Simulation summary

Calculations on gaseous Mo(CO)3(NH3) (name: amminetricarbonylmolybdenum) with binary-encounter-Bethe (BEB) theory on Hartree-Fock orbitals with an ωB97M-V threshold (remark: not checked against measurements; Hartree-Fock's electronic state may differ from DFT's) yield an electron-impact ionization rate constant (Maxwellian EEDF, T<sub>e</sub> = 2 eV) of 1.5e-15 m³/s, an electron-impact ionization rate constant (Maxwellian EEDF, T<sub>e</sub> = 3 eV) of 7.3e-15 m³/s, an electron-impact ionization rate constant (Maxwellian EEDF, T<sub>e</sub> = 5 eV) of 3.2e-14 m³/s and an electron-impact ionization rate constant (Maxwellian EEDF, T<sub>e</sub> = 10 eV) of 1.3e-13 m³/s.
Calculations on gaseous CuCp (name: (cyclopentadienyl)copper) with binary-encounter-Bethe (BEB) theory on Hartree-Fock orbitals with an ωB97M-V threshold (remark: not checked against measurements; Hartree-Fock's electronic state may differ from DFT's) yield an electron-impact ionization rate constant (Maxwellian EEDF, T<sub>e</sub> = 2 eV) of 9.4e-16 m³/s, an electron-impact ionization rate constant (Maxwellian EEDF, T<sub>e</sub> = 3 eV) of 4.9e-15 m³/s, an electron-impact ionization rate constant (Maxwellian EEDF, T<sub>e</sub> = 5 eV) of 2.3e-14 m³/s and an electron-impact ionization rate constant (Maxwellian EEDF, T<sub>e</sub> = 10 eV) of 9.6e-14 m³/s.
Calculations on gaseous YCp2 (name: bis(cyclopentadienyl)yttrium) with binary-encounter-Bethe (BEB) theory on Hartree-Fock orbitals with an ωB97M-V threshold (remark: not checked against measurements; Hartree-Fock's electronic state may differ from DFT's) yield an electron-impact ionization rate constant (Maxwellian EEDF, T<sub>e</sub> = 2 eV) of 5.9e-15 m³/s, an electron-impact ionization rate constant (Maxwellian EEDF, T<sub>e</sub> = 3 eV) of 2e-14 m³/s, an electron-impact ionization rate constant (Maxwellian EEDF, T<sub>e</sub> = 5 eV) of 6.9e-14 m³/s and an electron-impact ionization rate constant (Maxwellian EEDF, T<sub>e</sub> = 10 eV) of 2.4e-13 m³/s.
With binary-encounter-Bethe (BEB) theory on Hartree-Fock orbitals with an ωB97M-V threshold, we obtain for gaseous Te(CF3)2 (name: bis(trifluoromethyl)tellurium) (remark: not checked against measurements) an electron-impact ionization rate constant (Maxwellian EEDF, T<sub>e</sub> = 2 eV) of 2.4e-16 m³/s, an electron-impact ionization rate constant (Maxwellian EEDF, T<sub>e</sub> = 3 eV) of 1.7e-15 m³/s, an electron-impact ionization rate constant (Maxwellian EEDF, T<sub>e</sub> = 5 eV) of 1.1e-14 m³/s and an electron-impact ionization rate constant (Maxwellian EEDF, T<sub>e</sub> = 10 eV) of 6.2e-14 m³/s.
With binary-encounter-Bethe (BEB) theory on Hartree-Fock orbitals with an ωB97M-V threshold, we obtain for gaseous Ni(C2H4)(CO) (name: carbonyl(ethylene)nickel) (remark: not checked against measurements; its ionization threshold is unsure; Hartree-Fock's electronic state may differ from DFT's) an electron-impact ionization rate constant (Maxwellian EEDF, T<sub>e</sub> = 2 eV) of 3.7e-16 m³/s, an electron-impact ionization rate constant (Maxwellian EEDF, T<sub>e</sub> = 3 eV) of 2.2e-15 m³/s, an electron-impact ionization rate constant (Maxwellian EEDF, T<sub>e</sub> = 5 eV) of 1.3e-14 m³/s and an electron-impact ionization rate constant (Maxwellian EEDF, T<sub>e</sub> = 10 eV) of 6.5e-14 m³/s.
Calculations on gaseous Ga(NCO) (name: (isocyanato)gallium) with binary-encounter-Bethe (BEB) theory on Hartree-Fock orbitals with an ωB97M-V threshold (remark: not checked against measurements) yield an electron-impact ionization rate constant (Maxwellian EEDF, T<sub>e</sub> = 2 eV) of 1.6e-16 m³/s, an electron-impact ionization rate constant (Maxwellian EEDF, T<sub>e</sub> = 3 eV) of 1.4e-15 m³/s, an electron-impact ionization rate constant (Maxwellian EEDF, T<sub>e</sub> = 5 eV) of 8.9e-15 m³/s and an electron-impact ionization rate constant (Maxwellian EEDF, T<sub>e</sub> = 10 eV) of 4.6e-14 m³/s.
With binary-encounter-Bethe (BEB) theory on Hartree-Fock orbitals with an ωB97M-V threshold, we obtain for gaseous CBrI3 (name: bromotriiodomethane) (remark: not checked against measurements) an electron-impact ionization rate constant (Maxwellian EEDF, T<sub>e</sub> = 2 eV) of 9.9e-16 m³/s, an electron-impact ionization rate constant (Maxwellian EEDF, T<sub>e</sub> = 3 eV) of 7.2e-15 m³/s, an electron-impact ionization rate constant (Maxwellian EEDF, T<sub>e</sub> = 5 eV) of 4.1e-14 m³/s and an electron-impact ionization rate constant (Maxwellian EEDF, T<sub>e</sub> = 10 eV) of 1.8e-13 m³/s.
Calculations on gaseous InF3(py) (name: trifluoro(pyridine)indium) with binary-encounter-Bethe (BEB) theory on Hartree-Fock orbitals with an ωB97M-V threshold (remark: not checked against measurements) yield an electron-impact ionization rate constant (Maxwellian EEDF, T<sub>e</sub> = 2 eV) of 1.2e-16 m³/s, an electron-impact ionization rate constant (Maxwellian EEDF, T<sub>e</sub> = 3 eV) of 1.4e-15 m³/s, an electron-impact ionization rate constant (Maxwellian EEDF, T<sub>e</sub> = 5 eV) of 1.2e-14 m³/s and an electron-impact ionization rate constant (Maxwellian EEDF, T<sub>e</sub> = 10 eV) of 8.1e-14 m³/s.
With binary-encounter-Bethe (BEB) theory on Hartree-Fock orbitals with an ωB97M-V threshold, we obtain for gaseous YI2 (name: yttrium diiodide) (remark: not checked against measurements; Hartree-Fock's electronic state may differ from DFT's) an electron-impact ionization rate constant (Maxwellian EEDF, T<sub>e</sub> = 2 eV) of 1.7e-15 m³/s, an electron-impact ionization rate constant (Maxwellian EEDF, T<sub>e</sub> = 3 eV) of 9.1e-15 m³/s, an electron-impact ionization rate constant (Maxwellian EEDF, T<sub>e</sub> = 5 eV) of 4.2e-14 m³/s and an electron-impact ionization rate constant (Maxwellian EEDF, T<sub>e</sub> = 10 eV) of 1.6e-13 m³/s.
Calculations on gaseous Ni(OMe) (name: methoxonickel) with binary-encounter-Bethe (BEB) theory on Hartree-Fock orbitals with an ωB97M-V threshold (remark: not checked against measurements; Hartree-Fock's electronic state may differ from DFT's) yield an electron-impact ionization rate constant (Maxwellian EEDF, T<sub>e</sub> = 2 eV) of 4.2e-16 m³/s, an electron-impact ionization rate constant (Maxwellian EEDF, T<sub>e</sub> = 3 eV) of 2.4e-15 m³/s, an electron-impact ionization rate constant (Maxwellian EEDF, T<sub>e</sub> = 5 eV) of 1.2e-14 m³/s and an electron-impact ionization rate constant (Maxwellian EEDF, T<sub>e</sub> = 10 eV) of 5.6e-14 m³/s.
With binary-encounter-Bethe (BEB) theory on Hartree-Fock orbitals with an ωB97M-V threshold, we obtain for gaseous GaBr3(SMe2) (name: tribromo(dimethyl sulfide)gallium) (remark: not checked against measurements) an electron-impact ionization rate constant (Maxwellian EEDF, T<sub>e</sub> = 2 eV) of 6e-16 m³/s, an electron-impact ionization rate constant (Maxwellian EEDF, T<sub>e</sub> = 3 eV) of 5.2e-15 m³/s, an electron-impact ionization rate constant (Maxwellian EEDF, T<sub>e</sub> = 5 eV) of 3.4e-14 m³/s and an electron-impact ionization rate constant (Maxwellian EEDF, T<sub>e</sub> = 10 eV) of 1.7e-13 m³/s.
Calculations on gaseous SiHCl2Br (name: bromodichlorosilane) with binary-encounter-Bethe (BEB) theory on Hartree-Fock orbitals with an ωB97M-V threshold (remark: not checked against measurements) yield an electron-impact ionization rate constant (Maxwellian EEDF, T<sub>e</sub> = 2 eV) of 1.9e-16 m³/s, an electron-impact ionization rate constant (Maxwellian EEDF, T<sub>e</sub> = 3 eV) of 2e-15 m³/s, an electron-impact ionization rate constant (Maxwellian EEDF, T<sub>e</sub> = 5 eV) of 1.5e-14 m³/s and an electron-impact ionization rate constant (Maxwellian EEDF, T<sub>e</sub> = 10 eV) of 8.7e-14 m³/s.
Calculations on gaseous V(OMe)4 (name: tetramethoxovanadium) with binary-encounter-Bethe (BEB) theory on Hartree-Fock orbitals with an ωB97M-V threshold (remark: not checked against measurements; Hartree-Fock's electronic state may differ from DFT's) yield an electron-impact ionization rate constant (Maxwellian EEDF, T<sub>e</sub> = 2 eV) of 4.9e-16 m³/s, an electron-impact ionization rate constant (Maxwellian EEDF, T<sub>e</sub> = 3 eV) of 3.4e-15 m³/s, an electron-impact ionization rate constant (Maxwellian EEDF, T<sub>e</sub> = 5 eV) of 2.2e-14 m³/s and an electron-impact ionization rate constant (Maxwellian EEDF, T<sub>e</sub> = 10 eV) of 1.2e-13 m³/s.
Calculations on gaseous Ru(allyl)Cl(CO) (name: (allyl)(carbonyl)chlororuthenium) with binary-encounter-Bethe (BEB) theory on Hartree-Fock orbitals with an ωB97M-V threshold (remark: not checked against measurements; Hartree-Fock's electronic state may differ from DFT's) yield an electron-impact ionization rate constant (Maxwellian EEDF, T<sub>e</sub> = 2 eV) of 4.9e-16 m³/s, an electron-impact ionization rate constant (Maxwellian EEDF, T<sub>e</sub> = 3 eV) of 3.7e-15 m³/s, an electron-impact ionization rate constant (Maxwellian EEDF, T<sub>e</sub> = 5 eV) of 2.3e-14 m³/s and an electron-impact ionization rate constant (Maxwellian EEDF, T<sub>e</sub> = 10 eV) of 1.2e-13 m³/s.
With binary-encounter-Bethe (BEB) theory on Hartree-Fock orbitals with an ωB97M-V threshold, we obtain for gaseous Ru(CO)2(N2) (name: dicarbonyl(dinitrogen)ruthenium) (remark: not checked against measurements; Hartree-Fock's electronic state may differ from DFT's) an electron-impact ionization rate constant (Maxwellian EEDF, T<sub>e</sub> = 2 eV) of 8.1e-16 m³/s, an electron-impact ionization rate constant (Maxwellian EEDF, T<sub>e</sub> = 3 eV) of 4.4e-15 m³/s, an electron-impact ionization rate constant (Maxwellian EEDF, T<sub>e</sub> = 5 eV) of 2.1e-14 m³/s and an electron-impact ionization rate constant (Maxwellian EEDF, T<sub>e</sub> = 10 eV) of 9.6e-14 m³/s.
With binary-encounter-Bethe (BEB) theory on Hartree-Fock orbitals with an ωB97M-V threshold, we obtain for gaseous GaCl2(NH2) (name: amidodichlorogallium) (remark: not checked against measurements) an electron-impact ionization rate constant (Maxwellian EEDF, T<sub>e</sub> = 2 eV) of 1.8e-16 m³/s, an electron-impact ionization rate constant (Maxwellian EEDF, T<sub>e</sub> = 3 eV) of 1.8e-15 m³/s, an electron-impact ionization rate constant (Maxwellian EEDF, T<sub>e</sub> = 5 eV) of 1.3e-14 m³/s and an electron-impact ionization rate constant (Maxwellian EEDF, T<sub>e</sub> = 10 eV) of 7.4e-14 m³/s.
With binary-encounter-Bethe (BEB) theory on Hartree-Fock orbitals with an ωB97M-V threshold, we obtain for gaseous GeCl(OH) (name: chloro(hydroxo)germanium) (remark: not checked against measurements) an electron-impact ionization rate constant (Maxwellian EEDF, T<sub>e</sub> = 2 eV) of 1.6e-16 m³/s, an electron-impact ionization rate constant (Maxwellian EEDF, T<sub>e</sub> = 3 eV) of 1.5e-15 m³/s, an electron-impact ionization rate constant (Maxwellian EEDF, T<sub>e</sub> = 5 eV) of 1e-14 m³/s and an electron-impact ionization rate constant (Maxwellian EEDF, T<sub>e</sub> = 10 eV) of 5.5e-14 m³/s.
With binary-encounter-Bethe (BEB) theory on Hartree-Fock orbitals with an ωB97M-V threshold, we obtain for gaseous OsOF3 (name: trifluorooxoosmium) (remark: not checked against measurements; Hartree-Fock's electronic state may differ from DFT's) an electron-impact ionization rate constant (Maxwellian EEDF, T<sub>e</sub> = 2 eV) of 2.6e-17 m³/s, an electron-impact ionization rate constant (Maxwellian EEDF, T<sub>e</sub> = 3 eV) of 3.5e-16 m³/s, an electron-impact ionization rate constant (Maxwellian EEDF, T<sub>e</sub> = 5 eV) of 3.8e-15 m³/s and an electron-impact ionization rate constant (Maxwellian EEDF, T<sub>e</sub> = 10 eV) of 3.1e-14 m³/s.
Calculations on gaseous W(C6H6)(CO)2 (name: (benzene)dicarbonyltungsten) with binary-encounter-Bethe (BEB) theory on Hartree-Fock orbitals with an ωB97M-V threshold (remark: not checked against measurements; Hartree-Fock's electronic state may differ from DFT's) yield an electron-impact ionization rate constant (Maxwellian EEDF, T<sub>e</sub> = 2 eV) of 2.5e-15 m³/s, an electron-impact ionization rate constant (Maxwellian EEDF, T<sub>e</sub> = 3 eV) of 1.2e-14 m³/s, an electron-impact ionization rate constant (Maxwellian EEDF, T<sub>e</sub> = 5 eV) of 4.9e-14 m³/s and an electron-impact ionization rate constant (Maxwellian EEDF, T<sub>e</sub> = 10 eV) of 1.9e-13 m³/s.
Calculations on gaseous IrCl2 (name: iridium dichloride) with binary-encounter-Bethe (BEB) theory on Hartree-Fock orbitals with an ωB97M-V threshold (remark: not checked against measurements; Hartree-Fock's electronic state may differ from DFT's) yield an electron-impact ionization rate constant (Maxwellian EEDF, T<sub>e</sub> = 2 eV) of 1.7e-16 m³/s, an electron-impact ionization rate constant (Maxwellian EEDF, T<sub>e</sub> = 3 eV) of 1.7e-15 m³/s, an electron-impact ionization rate constant (Maxwellian EEDF, T<sub>e</sub> = 5 eV) of 1.3e-14 m³/s and an electron-impact ionization rate constant (Maxwellian EEDF, T<sub>e</sub> = 10 eV) of 7.2e-14 m³/s.
With binary-encounter-Bethe (BEB) theory on Hartree-Fock orbitals with an ωB97M-V threshold, we obtain for gaseous CH2FO (name: fluoromethoxy radical) (remark: not checked against measurements) an electron-impact ionization rate constant (Maxwellian EEDF, T<sub>e</sub> = 2 eV) of 1.6e-17 m³/s, an electron-impact ionization rate constant (Maxwellian EEDF, T<sub>e</sub> = 3 eV) of 2.3e-16 m³/s, an electron-impact ionization rate constant (Maxwellian EEDF, T<sub>e</sub> = 5 eV) of 2.4e-15 m³/s and an electron-impact ionization rate constant (Maxwellian EEDF, T<sub>e</sub> = 10 eV) of 1.9e-14 m³/s.
Calculations on gaseous NO3 (name: the neutral radical of the nitrato ligand) with binary-encounter-Bethe (BEB) theory on Hartree-Fock orbitals with an ωB97M-V threshold (remark: not checked against measurements; its ionization threshold is unsure) yield an electron-impact ionization rate constant (Maxwellian EEDF, T<sub>e</sub> = 2 eV) of 1.6e-17 m³/s, an electron-impact ionization rate constant (Maxwellian EEDF, T<sub>e</sub> = 3 eV) of 2.4e-16 m³/s, an electron-impact ionization rate constant (Maxwellian EEDF, T<sub>e</sub> = 5 eV) of 2.5e-15 m³/s and an electron-impact ionization rate constant (Maxwellian EEDF, T<sub>e</sub> = 10 eV) of 2e-14 m³/s.
Calculations on gaseous EtNH2 (name: ethylamine) with binary-encounter-Bethe (BEB) theory on Hartree-Fock orbitals with an ωB97M-V threshold (remark: not checked against measurements) yield an electron-impact ionization rate constant (Maxwellian EEDF, T<sub>e</sub> = 2 eV) of 1.7e-16 m³/s, an electron-impact ionization rate constant (Maxwellian EEDF, T<sub>e</sub> = 3 eV) of 1.4e-15 m³/s, an electron-impact ionization rate constant (Maxwellian EEDF, T<sub>e</sub> = 5 eV) of 9.3e-15 m³/s and an electron-impact ionization rate constant (Maxwellian EEDF, T<sub>e</sub> = 10 eV) of 5.2e-14 m³/s.
Calculations on gaseous CH2OMe (name: methoxymethyl radical) with binary-encounter-Bethe (BEB) theory on Hartree-Fock orbitals with an ωB97M-V threshold (remark: not checked against measurements) yield an electron-impact ionization rate constant (Maxwellian EEDF, T<sub>e</sub> = 2 eV) of 2.6e-16 m³/s, an electron-impact ionization rate constant (Maxwellian EEDF, T<sub>e</sub> = 3 eV) of 1.5e-15 m³/s, an electron-impact ionization rate constant (Maxwellian EEDF, T<sub>e</sub> = 5 eV) of 8.3e-15 m³/s and an electron-impact ionization rate constant (Maxwellian EEDF, T<sub>e</sub> = 10 eV) of 4.3e-14 m³/s.
Calculations on gaseous CHBr (name: bromomethylene) with binary-encounter-Bethe (BEB) theory on Hartree-Fock orbitals with an ωB97M-V threshold (remark: not checked against measurements; a ground state's spin is unsure) yield an electron-impact ionization rate constant (Maxwellian EEDF, T<sub>e</sub> = 2 eV) of 2.1e-16 m³/s, an electron-impact ionization rate constant (Maxwellian EEDF, T<sub>e</sub> = 3 eV) of 1.6e-15 m³/s, an electron-impact ionization rate constant (Maxwellian EEDF, T<sub>e</sub> = 5 eV) of 1e-14 m³/s and an electron-impact ionization rate constant (Maxwellian EEDF, T<sub>e</sub> = 10 eV) of 4.9e-14 m³/s.
Calculations on gaseous ZnH(OiPr) (name: hydrido(isopropoxo)zinc) with binary-encounter-Bethe (BEB) theory on Hartree-Fock orbitals with an ωB97M-V threshold (remark: not checked against measurements) yield an electron-impact ionization rate constant (Maxwellian EEDF, T<sub>e</sub> = 2 eV) of 3.1e-16 m³/s, an electron-impact ionization rate constant (Maxwellian EEDF, T<sub>e</sub> = 3 eV) of 2.4e-15 m³/s, an electron-impact ionization rate constant (Maxwellian EEDF, T<sub>e</sub> = 5 eV) of 1.6e-14 m³/s and an electron-impact ionization rate constant (Maxwellian EEDF, T<sub>e</sub> = 10 eV) of 8.4e-14 m³/s.
Calculations on gaseous Ga(OAc)2 (name: bis(acetato)gallium) with binary-encounter-Bethe (BEB) theory on Hartree-Fock orbitals with an ωB97M-V threshold (remark: not checked against measurements) yield an electron-impact ionization rate constant (Maxwellian EEDF, T<sub>e</sub> = 2 eV) of 2.8e-16 m³/s, an electron-impact ionization rate constant (Maxwellian EEDF, T<sub>e</sub> = 3 eV) of 2.1e-15 m³/s, an electron-impact ionization rate constant (Maxwellian EEDF, T<sub>e</sub> = 5 eV) of 1.4e-14 m³/s and an electron-impact ionization rate constant (Maxwellian EEDF, T<sub>e</sub> = 10 eV) of 8.7e-14 m³/s.
With binary-encounter-Bethe (BEB) theory on Hartree-Fock orbitals with an ωB97M-V threshold, we obtain for gaseous Rh(EtCp)(C2H4)2 (name: (ethylcyclopentadienyl)bis(ethylene)rhodium) (remark: not checked against measurements; Hartree-Fock's electronic state may differ from DFT's) an electron-impact ionization rate constant (Maxwellian EEDF, T<sub>e</sub> = 2 eV) of 1.3e-15 m³/s, an electron-impact ionization rate constant (Maxwellian EEDF, T<sub>e</sub> = 3 eV) of 8.2e-15 m³/s, an electron-impact ionization rate constant (Maxwellian EEDF, T<sub>e</sub> = 5 eV) of 4.6e-14 m³/s and an electron-impact ionization rate constant (Maxwellian EEDF, T<sub>e</sub> = 10 eV) of 2.2e-13 m³/s.
Calculations on gaseous SnH(OH)3 (name: hydridotrihydroxotin) with binary-encounter-Bethe (BEB) theory on Hartree-Fock orbitals with an ωB97M-V threshold (remark: not checked against measurements) yield an electron-impact ionization rate constant (Maxwellian EEDF, T<sub>e</sub> = 2 eV) of 7.7e-17 m³/s, an electron-impact ionization rate constant (Maxwellian EEDF, T<sub>e</sub> = 3 eV) of 8.9e-16 m³/s, an electron-impact ionization rate constant (Maxwellian EEDF, T<sub>e</sub> = 5 eV) of 7.6e-15 m³/s and an electron-impact ionization rate constant (Maxwellian EEDF, T<sub>e</sub> = 10 eV) of 4.9e-14 m³/s.
With binary-encounter-Bethe (BEB) theory on Hartree-Fock orbitals with an ωB97M-V threshold, we obtain for gaseous V(OH)3 (name: trihydroxovanadium) (remark: not checked against measurements; Hartree-Fock's electronic state may differ from DFT's) an electron-impact ionization rate constant (Maxwellian EEDF, T<sub>e</sub> = 2 eV) of 1.3e-16 m³/s, an electron-impact ionization rate constant (Maxwellian EEDF, T<sub>e</sub> = 3 eV) of 1.1e-15 m³/s, an electron-impact ionization rate constant (Maxwellian EEDF, T<sub>e</sub> = 5 eV) of 8.2e-15 m³/s and an electron-impact ionization rate constant (Maxwellian EEDF, T<sub>e</sub> = 10 eV) of 4.8e-14 m³/s.
Calculations on gaseous SbCl2(SH) (name: dichloro(sulfanyl)antimony) with binary-encounter-Bethe (BEB) theory on Hartree-Fock orbitals with an ωB97M-V threshold (remark: not checked against measurements) yield an electron-impact ionization rate constant (Maxwellian EEDF, T<sub>e</sub> = 2 eV) of 3.4e-16 m³/s, an electron-impact ionization rate constant (Maxwellian EEDF, T<sub>e</sub> = 3 eV) of 3e-15 m³/s, an electron-impact ionization rate constant (Maxwellian EEDF, T<sub>e</sub> = 5 eV) of 2e-14 m³/s and an electron-impact ionization rate constant (Maxwellian EEDF, T<sub>e</sub> = 10 eV) of 1e-13 m³/s.
With binary-encounter-Bethe (BEB) theory on Hartree-Fock orbitals with an ωB97M-V threshold, we obtain for gaseous PtMe2 (name: dimethylplatinum) (remark: not checked against measurements; Hartree-Fock's electronic state may differ from DFT's) an electron-impact ionization rate constant (Maxwellian EEDF, T<sub>e</sub> = 2 eV) of 5.1e-16 m³/s, an electron-impact ionization rate constant (Maxwellian EEDF, T<sub>e</sub> = 3 eV) of 3.5e-15 m³/s, an electron-impact ionization rate constant (Maxwellian EEDF, T<sub>e</sub> = 5 eV) of 2e-14 m³/s and an electron-impact ionization rate constant (Maxwellian EEDF, T<sub>e</sub> = 10 eV) of 9.6e-14 m³/s.